## Sr3LaP3 in P213, (210) surface, ending in SrLa over P, from the bulk band edges
HSE06 results
electron affinity: 1.51 eV

## theophrastite (nickelous hydroxide), (0001) surface, top layer H, then O, from the bulk band edges
r2SCAN+U+rVV10 results
electron affinity: -0.15 eV

## YAgW2O8 in C2/m, (11-1) surface, ending in Ag over half a plane of O, half a plane of O and O, from the bulk band edges
r2SCAN results
electron affinity: 2.87 eV

## Ag$_{2}$FeSnS$_{4}$ (silver iron tin sulfide) in I-42m, (0 0 1) surface, top layer a half layer of Ag, then 2 S, pattern: 2 of 2 that end so, from the bulk band edges
HSE06 results
electron affinity: 4.00 eV

## La$_{6}$IrO$_{12}$ (lanthanum iridium oxide) in R-3, (0001) surface, top layer 3 O, then 3 O and 3 La, from the bulk band edges
r2SCAN results
electron affinity: 4.18 eV

## Fe$_{2}$SrOS$_{2}$ in Pmmn, (0 2 1) surface, top layer S, then FeO, S and Fe, from the bulk band edges
HSE06 results
electron affinity: 2.94 eV

## C$_{13}$H$_{10}$CdFNO$_{5}$ in P-1, (0 0 1) surface, top layer H, then CHF, 2 C and 2 C, from the bulk band edges
HSE06 results
electron affinity: 2.31 eV

## Cd$_{4}$TeSe$_{3}$ in Pmm2, (0 1 0) surface, top layer CdSe, then CdTe, from the bulk band edges
r2SCAN+rVV10 results
electron affinity: 4.78 eV